Computed values

At the DFT (r2SCAN) level, FeGa5Ta (P4/mmm, tetragonal) shows a 589 nm reflectivity of 50.36 %, a refractive index n (λ = 589 nm) of 3.412, an extinction coefficient κ (λ = 589 nm) of 2.834, a refractive index n (λ = 193 nm) of 1.578 and an extinction coefficient κ (λ = 193 nm) of 3.223. According to rVV10, C18H8Se4 (P21/c, monoclinic) has a heat of formation of 0.08 eV atom⁻¹. According to GFN1-xTB (tight binding), AlW7 (P4/mmm) has a Hill-averaged shear modulus GH of 107.8 GPa, a VRH-averaged elastic modulus E of 283.4 GPa, a c11 of 444.3 GPa, a c12 of 104.3 GPa, a c13 of 218.3 GPa and a c33 of 327.2 GPa. According to AM05, Ag2Al3Cu (P3m1, trigonal) (remark: doubtful) has a N(E) within ~0.2 eV of EF of 0.251 states/eV per atom. At the DFT (r2SCAN) level, CGaHfMn (P-6m2, hexagonal) (FM ordering) shows a net spin moment of 0.57 Bohr magnetons per atom. According to DFT (r2SCAN), InLuO3 (R3c, rhombohedral) (in the LuBiO3 lattice) has a bulk modulus B0 of 75 GPa. According to TPSS, BeSTe3Zn3 (R3m, rhombohedral) (remark: doubtful: it includes the strain energy of another functional's geometry) has a heat of formation of -0.45 eV atom⁻¹. At the DFT (r2SCAN) level, CoFeNiPt (P4mm, tetragonal) shows a density of 12.20 g/cm3, a mean nearest-neighbour distance of 2.429 angstrom, a cell parameter a of 3.078 angstrom, a c-axis length of 5.296 angstrom and an average distance from the Co site to its 14 nearest neighbors of 2.709 angstrom. At the r2SCAN+SOC level, H6NaPrRu (F-43m, cubic) shows a theoretical band gap Eg of 0.38 eV. According to rVV10, C12H4N2O2 (P-1) has a lowest optical-branch frequency at the BZ center (negative for an imaginary mode) of 26.98 cm^-1. According to DFT (r2SCAN), Co8Ga4NbTa3 (Pm-3m, cubic) (AFM, alternating (110) planes) (remark: doubtful: it includes the strain energy of another functional's geometry) has a total energy with respect to the ferromagnetically initialised solution of 169.2 meV per Co atom. According to DFT-PBEsol, CuHf5Mn4 (P4/mmm, tetragonal) has a V/N of 15.4 Å³/atom.